We ran r²SCAN on PuRbO4 (#14) and found that its calculated minimum vertical gap between the valence and conduction bands is 1.80 eV and its calculated band gap with SOC is 0.99 eV.
When LiTlGa2Cl8 (R-3) is calculated with r2SCAN+rVV10, the E_f is -1.54 eV atom⁻¹.
When In2Ag4Sr3 (#12) is calculated with r²SCAN, the L* (CIELAB colour) is 86, the a* (CIELAB colour) is -5, the CIELAB b* is 2 and the CIELAB chroma is 5.
When C15H13MnNO5 (#2) is calculated with r2SCAN+rVV10 shifted to the HSE06 gap, the RI (long-wavelength limit) is 1.77, the high-frequency relative permittivity is 3.15, the real part of the complex refractive index at 589 nm is 1.86, the birefringence Δn at long wavelengths is 0.158, the birefringence value (Δn) at λ = 589 nm is 0.229 and the lowest photon energy with direct absorption coefficient α_dir ≥ 1 μm⁻¹ is 2.64 eV.
We ran r²SCAN on Ru5VNb2 (#55) and found that its density of states at the Fermi energy is 0.37 per eV per atom.
We ran r²SCAN on RuVTa2 (#225) and found that its K0 is 232 GPa.
When Ca2AgIn8 (P4/mmm) is calculated with r²SCAN, the Drude plasma energy ħΩ_p is 5.95 eV, the Fermi velocity vF (rms) is 9.06 ×10⁵ m/s, the ρ0 × λ is 13.3 ×10⁻¹⁶ Ω m², the minimum plasma frequency is 5.27 eV, the max. plasma freq. is 6.26 eV and the best-axis ρλ is 12.5 ×10⁻¹⁶ Ω m².
We ran r²SCAN on Zn5Mo (#65) and found that its small-sphere absorption in water over the 400–700 nm range is 10 μm²/μm³ and its small-sphere absorption in water over the 700–1350 nm range is 4.9 μm²/μm³.